Computed values

* adsorbate-free Ru(0001), surface Ru atom (bonded to H and 9 Ru; level with the adsorbate-free surface's top heavy atom; one of 3 alike) beside reacted HI (split into I (on Ru) and H (on Ru)), surface concentration Γ = 0.99 nm⁻²: PBEsol ΔSCF on r2SCAN+rVV10 geometries (remark: its lab check passed, but had no case like this; other products may be lower) core-level Ru 3d5/2 binding energy (from the Fermi level, calibrated to one measured line) 279.72 eV, core-level Ru 3d5/2 binding-energy shift (relative to the substrate's own line) -0.27 eV